Simulation summary

When Rb2CaSnF6 (No. 148) is calculated with DFT (r2SCAN), the calculated least direct gap is 4.40 eV. When SrCaIBr3 (Pc) is calculated with hybrid DFT (HSE06), the calculated least direct gap is 5.23 eV and the calculated band gap with spin-orbit coupling is 5.01 eV.